[r2SCAN+rVV10] clean (0001) facet of Ru, reaction Hf(NMe2)4 → C8H23HfN4* + H* (by C-H scission; Hf(NMe2)4 = tetrakis(dimethylamido)hafnium) at a full inhibitor layer of 2,2,6,6-tetramethyl-3,5-heptanedione (enol) (bound by Hthd → C11H19O2* + ½ H2; 1.9 per nm²), less one molecule per cell,, in-plane cell area 1.57 nm²: q_Bader of the reacting Ru atom at the transition state = 0.06 e, q_Bader of the reacting C atom at the transition state = 0.34 e, q_Bader of the reacting H atom at the transition state = -0.12 e
[optB86b-vdW] bilayer of α-In2Se3-type Ga2Se3 (fourfold side down) on α-In2Se3-type Ga2Se3 (fourfold side up) sliding from AcBbA BcCaB to AcBbA CaAbC stacking, stacking listed bottom to top, anions in uppercase (remark: the same calculation in r2SCAN+rVV10 missed its lab check; sensitive to the choice of valence shells): shear domain wall width (Frenkel-Kontorova model) = 3.77 nm
[ωB97M-V//ωB97X-D3(BJ)] gas-phase dissociative ionization e⁻ + BBr3(py) → BBr2(py)⁺ + Br + 2 e⁻, py: pyridine (remark: not checked against measurements): thermochemical reaction threshold ΔE(0 K) = 8.98 eV
[LAK on r2SCAN geometries] amorphous mixed oxide of indium, gallium and zinc in the atomic proportions 2:1:1, Ga atom (with a share of the trapped electrons; neighbours O at 1.84, 1.86 and 1.94 Å; nearest metal Ga at 2.47 Å; 2.68 Å from the defect) at an O vacancy holding one H (charge -1; as H on metal; the missing O was bonded to 1 In, 1 Ga and 2 Zn; nearest metals In at 1.8 Å, Zn at 2.0 Å, Zn at 2.3 Å, Ga at 2.7 Å and Ga at 3.5 Å) (remark: such values missed their lab check; a learned potential made the glass; it may ionize in a larger cell; metals trap two of the electrons, and in HSE06 such forms are almost never as stable as charge +1): ⁷¹Ga QCC (C_Q) = 24.8 MHz, asymmetry parameter η of the electric field gradient tensor = 0.43
[r2SCAN+rVV10] a free-standing (010) film of 6 cation layers cut from polar orthorhombic (Pca21) Hf0.5Zr0.5O2, polar axis c, Hf and Zr in alternate planes, with 3 H2O taken up on each face per 27 Å² cell (remark: the same calculation in HSE06 missed its lab check; some molecules are loosely bound and turn easily; sensitive to the arrangement of H; the k-mesh can miss a band edge): mean bulk-based ionization potential (IP) of the top and bottom surfaces = 6.33 eV
[HSE06] diamond (C), complex of substitutional B and a vacancy, charge -1, spin 1, about C3v symmetry, nucleus: C with 4 C at 1.50 to 1.55 Å, 1.5 Å from the atom with the most spin, mean of 6 alike: A_iso(¹³C) = -6.97 MHz, axial component b of the carbon-13 hyperfine tensor (A∥ = a + 2b) = 1.06 MHz, atomic spin population (Voronoi partitioning) = 0.003 electrons, atomic s spin population ρs (PAW sphere) = -0.002 electrons, net p-electron spin within the atom's projector augmented-wave sphere = -0.008 electrons
[HSE06] alpha-quartz SiO2, complex of a F dopant on an O site and a P dopant on a Si site, charge +1, spin 1/2, about C1 symmetry, nucleus: Si with 4 O at 1.59 to 1.68 Å, 2.97 Å from the atom with the most spin, mean of 2 alike (remark: this charge is never the stable one): atomic spin population (Voronoi partitioning) = 0.001 electrons, d-orbital spin population in the atom's PAW sphere = 0.001 electrons
[a collision-limit estimate on PBE0-D3(BJ) with Lindemann falloff] gas-phase reaction Si(CH3)3(OC(CF3)(CHC(CF3)(O))) → Si(CH3)3(OC(CF3)(CHCO)) + CF3 (remark: not checked against measurements): lg(k_upper / s⁻¹) at 300 °C, 100 Pa of N2 = -8.6
[PBEsol at r2SCAN's lattice] InGaZnO4 (P2/m), complex of an Al dopant on a Ga site and a Si dopant on a Ga site, Ga and Zn ordered in rows, charge +1, C1 but nearly Cs symmetry, local vibrational mode: the 3rd highest of 6 (remark: its lab check passed, but had no case like this): ν_harm = 778 cm-1
[a collision-limit estimate on ωB97M-V//PBE0-D3(BJ)] gas-phase reaction Ru(CO)4(N2) → Ru(CO)4 + N2 (remark: not checked against measurements; at the collision or kT/h limit): log10 of an upper bound on the high-pressure rate constant in s⁻¹ at 200 °C = 13.0
[HSE06 on r2SCAN geometries] amorphous mixed oxide of indium, gallium and zinc in the atomic proportions 3:1:2, O atom (bonded to 1 In and 3 Zn at 1.97 to 2.15 Å), sample 4, generated by quenching, no defect introduced (remark: such values missed their lab check; a learned potential made the glass): ¹⁷O quadrupole coupling C_Q (eQV_zz/h) = 2.37 MHz
[transition-state theory on HSE06-D3(BJ)//r2SCAN+rVV10] Si0.5Ge0.5(100)-(2×1) with the dangling bond of each dimer atom saturated by one H, reaction Ge-H* + HfCl4 → Ge-Cl* + HfHCl3, lateral cell area 1.22 nm², under 10 Pa of gas (remark: r2SCAN+rVV10 missed its lab check on sticking probabilities; one random arrangement of the alloy; with estimated vibrations): common logarithm of the forward reaction rate coefficient (per second, from the adsorbed state) at 250 °C = 0.6
[PBEsol + transition-state theory with r2SCAN vibrations] Pd2Al3 (P-3m1), 0.2 at% Pd above stoichiometry (remark: the same calculation in r2SCAN missed its lab check on diffusion in compounds; a lower path may exist): Ea(Df.u., ⊥ c, 300 °C) for net transport of whole formula units, non-tracer = 2.10 eV, log10 of the mass-transport (not tracer) diffusion coefficient of whole formula units in cm²/s at 100 °C in the basal plane = -30.6, log10 of the mass-transport (not tracer) diffusion coefficient of whole formula units in cm²/s at 300 °C in the basal plane = -20.7, log10 of the mass-transport (not tracer) diffusion coefficient of whole formula units in cm²/s at 400 °C in the basal plane = -18.0
[r2SCAN] diffusion of the interstitial H along the Σ3 (112)[1-10] symmetric tilt grain boundary in CsCl-type RhAl (remark: not checked against measurements): diffusion barrier along [1-10] = 0.87 eV, diffusion barrier along [11-1] = 0.91 eV, minimum migration barrier over directions, relative to the bulk value = 0.53 eV, migration barrier in the easiest direction minus the bulk's, plus the segregation energy = -0.49 eV
[RPBE ΔSCF on r2SCAN+rVV10 geometries] uncovered (111) face of platinum, surface Pt atom (bonded to 9 Pt, and to C of the adsorbate; 0.2 Å above the adsorbate-free surface's top heavy atom; one of 2 alike) beside the adsorbed product of the step Ru(dmbd)(CO)3 → Ru(dmbd)(CO)2* + CO* (dmbd = 2,3-dimethylbutadiene), areal coverage of 0.94 per square nanometer (remark: its lab check passed, but had no case like this; the program warned about the relaxation's electronic state; the product may have lower forms): Pt 4f7/2 XPS peak position on a Fermi-referenced binding-energy scale calibrated with one measured line = 71.62 eV, Pt 4f7/2 CLS relative to the substrate component = 0.56 eV
[r2SCAN] w-AlN:B with B at 8.33% of cation sites, located in every other (0001) cation plane, Al44B4N48 supercell, zero stress (remark: the same calculation in r2SCAN+rVV10 missed its lab check): thickness-mode electromechanical coupling coefficient kt² = 5.7 %
[r2SCAN-D4/SMD//B3LYP-D4] reaction in which H2SO5 in water oxidizes the silicon–germanium bond of the SiGe model cluster Si(GeH3)(OH)2-GeH3, microsolvated by 3 additional waters, 1 M etchant with its components preassociated, oxidation in a single step (remark: this method missed its lab check; a structure keeps a stray imaginary mode): Gibbs energy of the transition state relative to the separated reactants (Si-O forms, Ge-O forms, Si-Ge breaks, O-O breaks and 2 H transfers, 25 °C) = 48.2 kJ/mol
[collision-limit rate theory on ωB97M-V//ωB97X-D3(BJ)] the gas-phase protolysis CuCl + HCOOH → Cu(HCOO) + HCl (remark: this method missed its lab check on rates; no saddle was found, and the real rate may be far lower; the pair may be trapped as a complex): base-10 logarithm of an upper limit to the limiting high-pressure rate constant k∞ in cm³ molecule⁻¹ s⁻¹ at 100 °C = -15.8, base-10 logarithm of an upper limit to the limiting high-pressure rate constant k∞ in cm³ molecule⁻¹ s⁻¹ at 200 °C = -14.5, base-10 logarithm of an upper limit to the limiting high-pressure rate constant k∞ in cm³ molecule⁻¹ s⁻¹ at 300 °C = -13.6, base-10 logarithm of an upper limit to the limiting high-pressure rate constant k∞ in cm³ molecule⁻¹ s⁻¹ at 400 °C = -13.0
[rev-vdW-DF2] decomposition of surface-bound BH2F to surface-bound BH2 and fluorine adatom on Rh(111) (remark: this method missed its lab check; the path may rise further; only an estimate, as no saddle converged): forward barrier Ea,fwd, referenced to the adsorbed reactant = 0.00 eV, ETS relative to the gas-phase reactant = -0.10 eV
[ωB97M-V//ωB97X-D3(BJ)] gas-phase dissociative ionization e⁻ + Zr(vinyl)Cl3 → Zr(vinyl)Cl2 + Cl⁺ + 2 e⁻ (remark: not checked against measurements): thermochemical reaction threshold ΔE(0 K) = 17.87 eV
[HSE06 ΔSCF] all-amorphous Al2O3-on-SiO2 stack, Al atom (bonded to 1 H at 1.62 Å and 3 O at 1.73 to 1.82 Å; bonded to the added H; 4.6 Å into the amorphous Al2O3 from the interface) at interstitial H (charge -1; 5.4 Å into the amorphous Al2O3 from the interface) in a stack (remark: atoms' shifts narrowly missed their lab check; one small model of the interface; includes a wider rearrangement of the stack; atoms move off their sites; the frozen core made Al's shifts 12% off in test molecules): Al 2p core-level shift (CLS) referenced to the same atom in the defect-free cell = -1.27 eV
[scalar-relativistic LDA] an isolated pair of neutral Ne and Ag atoms, lowest electronic state found, relative to the separate atoms (remark: not checked against measurements): two-body interaction energy at 0.5 Å separation = 926.3 eV, two-body interaction energy at 0.6 Å separation = 516.0 eV, two-body interaction energy at 0.7 Å separation = 304.4 eV, two-body interaction energy at 0.8 Å separation = 187.7 eV, two-body interaction energy at 0.9 Å separation = 119.0 eV, two-body interaction energy at 1 Å separation = 76.53 eV
[r2SCAN] c-Si, complex of Fe in an interstitial position and H in an interstitial position, total magnetic moment 2 μB for q = +1 and 3 μB for q = 0, metastable configuration at q = 0 (remark: from an extrapolated curve; such values missed their lab check): ΔE_rel at q = 0, initial geometry q = +1 = 0.22 eV
[RPBE] single Cu atom adsorbed on a pseudomorphic Ru bilayer on Ir(111) (remark: not checked against measurements; the added element's arrangement is assumed): adatom migration barrier for hopping in the most favorable direction = 0.096 eV
[r2SCAN+rVV10] one In atom on free-standing graphene with a trivacancy, at the saddle point for penetration through the sheet: vertical distance from the sheet midplane = 1.44 Å, Bader partial charge of indium = 0.88 e, local magnetic moment on the In atom from Hirshfeld partitioning = 0.56 μ_B, net magnetic moment (spin) = 1 μ_B, shortest In–C distance d_min = 2.21 Å, energy penalty for distorting the sheet = 0.86 eV
[r2SCAN-D4//ωB97X-D3(BJ)] the gas-phase dissociative electron attachment e⁻ + AlCl(OEt) → AlCl + OEt⁻ (remark: not checked against measurements): thermochemical reaction threshold ΔE(0 K) = 1.41 eV
[LAK on r2SCAN geometries] amorphous mixed oxide of indium, gallium and zinc in the atomic proportions 1:3:2, O atom (bonded to 1 In and 2 Ga at 1.82 to 2.15 Å), sample 7, generated by quenching, no defect introduced (remark: such values missed their lab check; a learned potential made the glass): ¹⁷O quadrupole coupling C_Q (eQV_zz/h) = 5.19 MHz
[rev-vdW-DF2] solid Ga(PMe3)H3, molecular crystal, space group P21/m, 2 formula units per primitive cell (remark: this method missed its lab check on differences between like compounds; melting and decomposition are ignored; this method overstates metal-organics' vapor pressures, on average over tenfold; this functional's sublimation energies depend on the pseudopotentials): vapour pressure at -25 °C expressed as log₁₀(p/Pa) = -0.7, vapour pressure at 25 °C expressed as log₁₀(p/Pa) = 2.0, vapour pressure at 75 °C expressed as log₁₀(p/Pa) = 3.8, T_sub at a vapor pressure of 1 Torr = 302 K
[r2SCAN on HSE06 geometries] monoclinic HfO2 (P21/c), complex of N in an interstitial position and N in an interstitial position, charge -1, spin 1/2, about Ci symmetry, nucleus: O with 4 Hf at 2.13 to 2.35 Å, 2.57 Å from the atom with the most spin, mean of 2 alike: e²qQ/h for ¹⁷O = 0.54 MHz, atomic spin population (Voronoi partitioning) = 0.002 electrons
[r2SCAN] wurtzite AlN with Mg on 6.25% of the cation sites and compensating vacancies on 2.08% of the N sites, stress-free, one quasi-random Al45Mg3N47 cell (remark: the same calculation in r2SCAN+rVV10 missed its lab check): thickness-mode electromechanical coupling coefficient kt² = 8.1 %
[r2SCAN] GaAs (F-43m), ordered alloy with P on 1 of 4 As sites, neutral Ga4As3P cell of symmetry P-43m, in shear on (111) along [11-2], other stresses relaxed: shear stress (true) at 21% applied shear strain = 5.81 GPa, shear stress (true) at 24.5% applied shear strain = 6.28 GPa, shear stress (true) at 28% applied shear strain = 6.55 GPa, shear stress (true) at 31.5% applied shear strain = 6.67 GPa, shear stress (true) at 35% applied shear strain = 6.66 GPa, shear stress (true) at 38.5% applied shear strain = 6.69 GPa
[r2SCAN on HSE06 geometries] sapphire (Al2O3), As dopant on an Al site, charge state -1, total spin 1/2, approximate point group C3: combined contribution of all aluminum atoms to the net spin magnetisation = 0.02 electrons, combined contribution of all arsenic atoms to the net spin magnetisation = 0.64 electrons, combined contribution of all oxygen atoms to the net spin magnetisation = 0.34 electrons